Within DFT-PBEsol, PbHfO3 [C2/m] is found to have a highest phonon frequency at q = 0 for the cell used in the calculation of 629.3 1/cm.
BaCaAg2Sn2 [C2] was studied in MACE-MPA-0 (machine-learned potential), where its highest phonon frequency at q = 0 for the cell used in the calculation equals 137.2 1/cm and its ΔE_mix vs. Imm2 BaAgSn and Imm2 CaAgSn equals 10.72 meV/atom.
rhombohedral La₂AlGaO₆ [R3̄, rhombohedral] was studied in DFT-PBEsol, where its highest phonon frequency at q = 0 for the cell used in the calculation equals 728.6 1/cm.
orthorhombic Ca₂MgTe₃ [Cmcm, orthorhombic] was studied in PET-OMAD-S (machine-learned potential), where its highest phonon frequency at q = 0 for the cell used in the calculation equals 240.7 1/cm.
triclinic In₂GaAsPSb [P1, triclinic] was studied in DFT-PBEsol, where its highest phonon frequency at q = 0 for the cell used in the calculation equals 336.3 1/cm and its ΔE_mix vs. Cm In₂GaAs₂Sb and Cm In₂GaP₂Sb equals -3.659 meV/atom.
Lu2S3 [P21/m] was studied in DFT-PBEsol, where its highest phonon frequency at q = 0 for the cell used in the calculation equals 323.1 1/cm.
monoclinic LuSnO₂ [C2/m, monoclinic] was studied in SevenNet-l3i5 (machine-learned potential), where its highest phonon frequency at q = 0 for the cell used in the calculation equals 515.6 1/cm.
Within DFT-r2SCAN, orthorhombic MgCd₃Te₄ [Amm2, orthorhombic] is found to have a highest phonon frequency at q = 0 for the cell used in the calculation of 249.3 1/cm.
Within DFT-PBEsol, monoclinic Cs₂H₂STe [Pm, monoclinic] is found to have a highest phonon frequency at q = 0 for the cell used in the calculation of 2569 1/cm.
Within DFT-r2SCAN, monoclinic InScAlN₃ [C2/m, monoclinic] is found to have a highest phonon frequency at q = 0 for the cell used in the calculation of 679.5 1/cm.
orthorhombic BeZnSe₂ [Pmc2₁, orthorhombic] was studied in DFT-PBEsol, where its highest phonon frequency at q = 0 for the cell used in the calculation equals 524.3 1/cm.
Within MACE-MPA-0 (machine-learned potential), cubic RhPS [P2₁3, cubic] is found to have a highest phonon frequency at q = 0 for the cell used in the calculation of 391.6 1/cm.